DFT results

Rb2NaMgF6 (I4/mmm), Cs substituting for Rb, 1 in 6; BEEF-vdW (remark: doubtful: it includes the strain energy of another functional's geometry); substitutional energy: 0.15 eV
Fe2Pt2Pd5 (C2/m), (100) surface, 8.2 Å film; GGA-PBEsol; E_vac − E_F: 4.88 eV
Pb6S4SeTe (Cm), neutral Pb monovacancy (next to 5 S), 36-atom supercell, elemental reference states; HSE (remark: doubtful: it includes the strain energy of another functional's geometry); ΔE_f: 2.91 eV
CrMoAs2P2 (Cm); rMS-RPBEl; density of states within about 0.4 eV of the Fermi energy: 0.347 states/eV per atom